{"formula": "Cs2CdTe2O6", "sg": "R-3m, #166", "xc": "DFT (PBEsol)", "formation energy [eV per atom]": -1.38}
{"formula": "manganese aluminum oxide spinel", "sg": "Fd-3m, #227", "xc": "PBE+U", "magnetic moment [μB per atom]": 0.00}
{"formula": "cupric chloride", "sg": "Fm-3m, #225", "xc": "PBE+D4", "calculated band gap [eV]": 0.00}
{"formula": "LiTa2O5", "sg": "Pmmn, #59", "xc": "DFT (LDA)", "DOS within ~0.4 eV of E_F [states/eV per atom]": 0.129}